- a-InGaZnO4 (cooling rate 3 K/ps), O atom (bonded to 2 In and 2 Zn; 3.36 Å from the defect) at an O vacancy holding two H (charge +2; as one H on metal and a hydroxyl; the missing O was bonded to 2 In, 1 Ga and 1 Zn; nearest metals Ga at 1.9 Å, Zn at 2.1 Å, In at 2.3 Å, In at 2.5 Å and Zn at 3.3 Å): DFT-r2SCAN (remark: not checked against measurements; a learned potential made the glass; without the cell's charged background, about 0.2 eV higher per unit of positive charge; with the core hole its sign may differ) initial-state O 1s binding energy relative to the average for oxygen in the defect-free film 0.10 eV, O 1s binding energy shift in the initial-state approximation, relative to the same atom without the defect 0.15 eV